Simulation summary

Q: What does r2SCAN meta-GGA give for Tl2ScInF6 in R-3?
A: The Bader volume averaged over Tl sites is 29.4 Å3, the Bader volume averaged over Sc sites is 8.1 Å3, the Bader volume averaged over In sites is 25.8 Å3 and the Bader volume averaged over F sites is 15.4 Å3.

Task: estimate the HSE06 hybrid DFT result for Yb4Mg3H14 in P-62m.
Answer: theoretical direct band gap 2.39 eV, theoretical E_gap with SO coupling 1.84 eV and theoretical minimum vertical band gap in the presence of SOC 1.84 eV

Task: estimate the r2SCAN meta-GGA result for Y2Cu2Ge3 in Cmcm.
Answer: atomic volume 18.2 Å^3/atom

Q: What does r2SCAN meta-GGA give for Fe5Co3 in Pmmm?
A: The width of the hyperbolic region is 0.00 eV and the ⟨ε2^inter⟩ (800–2500 nm) is 26.

Task: estimate the r2SCAN meta-GGA result for Sr2PtZnN in P21/m.
Answer: elastic modulus c44 23.0 GPa, elastic modulus c55 25.1 GPa, elastic modulus c66 25.8 GPa, elastic modulus c15 5.4 GPa, elastic modulus c25 1.2 GPa and elastic modulus c35 8.2 GPa

Task: estimate the r2SCAN meta-GGA result for LiPu(HF2)2F2 in P21/c.
Answer: volume magnetization μ0M 0.50 T

Q: What does r2SCAN meta-GGA give for Ba2Pd4GaSb3 in P-4m2?
A: The E_form is -0.84 eV atom⁻¹.

Task: estimate the r2SCAN+rVV10 result for KPu4Cl12 in Im-3.
Answer: absolute value of the spin moment μS at the Pu site (SOC included) 4.75 μ_B and total spin moment (SOC included) 20.42 μB per formula unit

Task: estimate the r2SCAN meta-GGA result for Ra4SrH10 in R-3m.
Answer: theoretical energy band gap 1.47 eV

Task: estimate the r2SCAN meta-GGA result for Sc2RhAg in Fm-3m.
Answer: mean net atomic charge of Sc from Bader analysis 1.56 e, mean net atomic charge of Rh from Bader analysis -1.91 e and mean net atomic charge of Ag from Bader analysis -1.21 e

Q: What does r2SCAN meta-GGA give for La2ScCrS6 in P21/c?
A: The electron DOS effective mass is 1.4 m0, the conduction-band effective DOS at 300 K is 4.4e+19 cm⁻³, the energy separation to the next conduction band of the same spin is 0.12 eV, the effective mass of a hole (m*h) is 0.77 m0, the density of states effective mass of holes is 0.94 m0 and the valence-band effective DOS at 300 K is 2.3e+19 cm⁻³.

Q: What does r2SCAN+rVV10 give for Tl(NH3)2Cl in C2/c?
A: The theoretical energy band gap is 3.76 eV.

Q: What does r2SCAN+rVV10 give for CsAlP2TeS6 in C2?
A: The number of electrons in occupied 5p states per Te atom is 4.0, the band center ε_5p − E_VBM of occupied Te states is -2.07 eV, the number of electrons in occupied 3p states per S atom is 4.6 and the band center ε_3p − E_VBM of occupied S states is -2.53 eV.

Task: estimate the r2SCAN meta-GGA result for AlP2O6F in C2/c.
Answer: atomic volume 12.4 Å^3/atom

Task: estimate the r2SCAN meta-GGA result for TlAg2ScF6 in R-3.
Answer: in-plane (ab) electron effective mass 0.89 m0 and electron m* (∥ c) 0.99 m0

Q: What does r2SCAN meta-GGA give for HfNb4Sb4 in I4/m?
A: The real part of the dielectric constant at a wavelength of 633 nm is 4.3 and the imaginary permittivity ε″ at 633 nm is 20.